Relaxed structures from a DFT study of CH3NCHCCH2 adsorbed on Al/Cu-terminated θ-CuAl2(101)

They can include metastable forms and reference structures, such as a clean host or a free molecule. Learned potentials proposed many of the starting structures, and made any amorphous part.

A slab (Al48C4Cu24H6N), relaxed in rev-vdW-DF2 with the first 30 atoms held:
83
Lattice="12.0884 0 0 -3.0221 11.6434 0 0 0 22.5" pbc="T T F"
Al 3.979 2.763 6
Al 10.023 2.763 6
Al 0.957 6.644 6
Al 7.001 6.644 6
Al -2.065 10.525 6
Al 3.979 10.525 6
Cu 0 1.254 6.348
Cu 6.044 1.254 6.348
Cu 3.022 5.135 6.348
Cu 9.066 5.135 6.348
Cu 0 9.016 6.348
Cu 6.044 9.016 6.348
Al 0.957 3.626 6.696
Al 7.001 3.626 6.696
Al 3.979 7.507 6.696
Al 10.023 7.507 6.696
Al 0.957 11.388 6.696
Al 7.001 11.388 6.696
Al 2.065 1.235 7.896
Al 8.11 1.235 7.896
Al -0.957 5.116 7.896
Al 5.088 5.116 7.896
Al 2.065 8.997 7.896
Al 8.11 8.997 7.896
Cu 3.022 3.607 8.244
Cu 9.066 3.607 8.244
Cu 0 7.488 8.244
Cu 6.044 7.488 8.244
Cu 3.022 11.369 8.244
Cu 9.066 11.369 8.244
Al 5.045 2.081 8.591
Al 11.114 2.073 8.589
Al 2.039 5.964 8.602
Al 8.089 5.957 8.621
Al -0.981 9.835 8.581
Al 5.059 9.835 8.586
Al 0.967 3.589 9.703
Al 3.994 7.449 9.746
Al 10.026 7.477 9.74
Al 0.979 11.302 9.714
Al 6.997 3.554 9.756
Al 6.996 11.329 9.752
Cu 9.037 2.039 10.137
Cu 2.999 9.781 10.139
Cu 9.026 9.803 10.118
Cu 2.992 2.05 10.181
Cu -0.034 5.935 10.158
Cu 6.009 5.91 10.151
Al 0.981 0.435 10.498
Al 7.001 0.475 10.496
Al 10.003 4.401 10.504
Al 6.973 8.27 10.491
Al 3.882 4.413 10.565
Al 0.972 8.184 10.552
Al 11.069 1.931 11.613
Al 5.05 1.98 11.602
Al 8.062 5.924 11.698
Al -1.036 9.702 11.656
Al 5.025 9.757 11.661
Cu 3.062 0.333 11.942
Cu -0.044 4.191 11.911
Al 1.958 5.865 11.875
Cu 9.058 0.421 12.03
Cu 6.058 4.302 12.025
Cu 3.052 8.177 12.035
Cu 9.005 8.225 12.004
Al 1.681 2.47 12.289
Al 7.686 2.503 12.336
Al 4.699 6.411 12.334
Al -1.252 6.684 12.33
Al 1.668 10.235 12.336
Al 7.693 10.304 12.34
C 0.844 5.133 13.468
N 2.142 3.158 13.998
C -0.153 6.173 13.952
C 1.567 4.323 14.346
H 0.314 7.106 14.325
H 3.167 1.475 14.749
H 4.132 2.973 14.731
H -0.821 5.787 14.742
C 3.122 2.562 14.907
H 1.692 4.632 15.399
H 2.844 2.756 15.954

A slab (Al48C4Cu24H6N), relaxed in rev-vdW-DF2 with the first 30 atoms held:
83
Lattice="12.0884 0 0 -3.0221 11.6434 0 0 0 22.5" pbc="T T F"
Al 3.979 2.763 6
Al 10.023 2.763 6
Al 0.957 6.644 6
Al 7.001 6.644 6
Al -2.065 10.525 6
Al 3.979 10.525 6
Cu 0 1.254 6.348
Cu 6.044 1.254 6.348
Cu 3.022 5.135 6.348
Cu 9.066 5.135 6.348
Cu 0 9.016 6.348
Cu 6.044 9.016 6.348
Al 0.957 3.626 6.696
Al 7.001 3.626 6.696
Al 3.979 7.507 6.696
Al 10.023 7.507 6.696
Al 0.957 11.388 6.696
Al 7.001 11.388 6.696
Al 2.065 1.235 7.896
Al 8.11 1.235 7.896
Al -0.957 5.116 7.896
Al 5.088 5.116 7.896
Al 2.065 8.997 7.896
Al 8.11 8.997 7.896
Cu 3.022 3.607 8.244
Cu 9.066 3.607 8.244
Cu 0 7.488 8.244
Cu 6.044 7.488 8.244
Cu 3.022 11.369 8.244
Cu 9.066 11.369 8.244
Al 5.059 2.065 8.619
Al 11.104 2.077 8.604
Al 2.037 5.954 8.586
Al 8.084 5.958 8.575
Al -1.002 9.838 8.588
Al 5.085 9.85 8.603
Al 0.97 3.57 9.74
Al 6.994 3.605 9.719
Al 10.047 7.42 9.714
Al 3.975 7.448 9.752
Al 0.943 11.31 9.751
Al 7.031 11.35 9.757
Cu 2.983 2.027 10.144
Cu -0.023 5.896 10.14
Cu 6 5.925 10.123
Cu 2.986 9.796 10.134
Cu 9.03 2.067 10.163
Cu 9.041 9.804 10.179
Al 0.863 0.531 10.548
Al 6.936 0.534 10.501
Al 10.048 4.313 10.542
Al 3.947 4.385 10.492
Al 0.951 8.235 10.499
Al 7.03 8.189 10.492
Al 8.035 5.804 11.64
Al -1.004 9.734 11.619
Al 5.002 9.712 11.613
Al 5.024 2.046 11.708
Al 1.995 5.867 11.665
Cu 8.938 0.368 11.916
Al 11.021 1.979 11.87
Cu 9.107 8.079 11.948
Cu 3.026 0.417 12.023
Cu 0.019 4.282 12.039
Cu 5.998 4.329 11.994
Cu 3.009 8.175 12.028
Al 1.69 2.542 12.318
Al 7.817 2.767 12.324
Al -1.347 6.348 12.342
Al 4.655 6.396 12.339
Al 7.675 10.161 12.293
Al 1.634 10.261 12.333
C 10.212 0.924 13.443
C 7.98 11.349 13.891
H 9.069 11.521 13.983
N 8.575 2.635 14.058
C 9.506 1.704 14.361
H 7.61 10.916 14.836
H 7.225 4.038 14.863
C 8.184 3.565 15.12
H 8.933 4.364 15.251
H 9.719 1.579 15.438
H 8.068 3.033 16.078
